Simulation summary

r2SCAN+D3(BJ) gives Hf₆TeSe₃ [Amm2] (+1% isotropic strain within the (001) plane) a density of states within about 0.2 eV of the Fermi level of 0.331 states/eV per atom, an energy relative to the unstrained cell of 3.537 meV/atom and a mean in-plane stress, positive in tension of 2.492 GPa.